We ran GGA-PBE on ordered LiScSi<sub>0.5</sub>Ge<sub>1.5</sub>O<sub>6</sub> (#1) and found that its electron effective mass m* is 0.58 mₑ. When ordered GaTe<sub>0.25</sub>Se<sub>0.5</sub>S<sub>0.25</sub> (#156) is calculated with DFT-LDA, the electron effective mass m* is 0.11 mₑ. When KBeSb (#194) is calculated with GGA-PBE, the electron effective mass m* is 0.47 mₑ. When ordered Mg<sub>0.5</sub>Cd<sub>0.5</sub>SnO<sub>2</sub> (#6) is calculated with GGA-PBE, the electron effective mass m* is 0.49 mₑ. When ordered In<sub>0.5</sub>Ga<sub>0.5</sub>S (#164) is calculated with PBE+D3, the electron effective mass m* is 0.16 mₑ. When zinc-blende AlP is calculated with GLLB-SC, the electron effective mass m* is 0.34 mₑ. We ran GGA-PBE on GeCSi2O8 (P3) (at 5 GPa) and found that its electron effective mass m* is 0.76 mₑ. We ran PBE+D3(BJ) on ordered Hf<sub>0.5</sub>Zr<sub>0.5</sub>SnS<sub>4</sub> (#6) (+2% (001) biaxial strain, out-of-plane dimension fixed) and found that its electron effective mass m* is 0.78 mₑ. When WMoSe2Te2 (P3m1) (+4.5% shear strain between [11-20] and [0001]) is calculated with GLLB-SC (remark: doubtful: the differences between the cells may be largely numerical noise or rounding), the electron effective mass m* is 0.48 mₑ. When ordered Ge<sub>1.5</sub>Si<sub>1.5</sub>N<sub>4</sub> (#146) ((0001) biaxial strain, ε = -0.5%) is calculated with GGA-PBE, the electron effective mass m* is 0.34 mₑ. When PbCdSn2S4 (C2/m) (-1.5% biaxial strain in the (100) plane) is calculated with DFT-LDA (remark: doubtful: the gap is so narrow that the bands may be inverted), the electron effective mass m* is 0.23 mₑ. When ordered W<sub>0.5</sub>Mo<sub>0.5</sub>S<sub>1.5</sub>Se<sub>0.5</sub> (#156) is calculated with DFT-LDA, the electron effective mass m* is 0.63 mₑ. When CdZnSi2O6 (C2/c) is calculated with GGA-PBEsol, the electron effective mass m* is 0.38 mₑ. When manganite (HMnO<sub>2</sub>) (pressure: 16 GPa) is calculated with PBE+U, the electron effective mass m* is 1.46 mₑ. We ran DFT-LDA on Y2O3 (P21/m) (+0.75% biaxial strain in the (010) plane) and found that its electron effective mass m* is 0.96 mₑ. When ordered Ge<sub>2.5</sub>Sn<sub>0.5</sub>N<sub>4</sub> (#6) ((100) biaxial strain, ε = +0.5%) is calculated with GGA-PBEsol, the electron effective mass m* is 0.19 mₑ. When Ag2InGaO4 (P2/m) is calculated with PW91, the electron effective mass m* is 0.31 mₑ. When AlInO<sub>3</sub> (#148) is calculated with WC, the electron effective mass m* is 0.27 mₑ. When Ta<sub>3</sub>VO<sub>10</sub> (#6) (in the Ta<sub>3</sub>NbO<sub>10</sub> lattice) is calculated with DFT-LDA, the electron effective mass m* is 2.49 mₑ. When 4H-BaMnO<sub>3</sub> is calculated with GGA-PBEsol (remark: not the ground state; doubtful: the gap is so narrow that the bands may be inverted), the electron effective mass m* is 0.62 mₑ. When LaHfNO<sub>2</sub> (#51) (in the LaTiNO<sub>2</sub> lattice) is calculated with mBJ, the electron effective mass m* is 1.32 mₑ. When TaNb3N4 (Pmm2) is calculated with SCAN, the electron effective mass m* is 0.49 mₑ. We ran GGA-PBE on ordered Ge<sub>0.5</sub>Si<sub>0.5</sub>O<sub>2</sub> (#173) ((0001) biaxial strain, ε = -0.5%) and found that its electron effective mass m* is 0.55 mₑ. We ran GGA-PBE on Pd<sub>3</sub>Nb<sub>2</sub>Se<sub>8</sub> (#55) (pressure: 1.5 GPa) and found that its electron effective mass m* is 0.52 mₑ.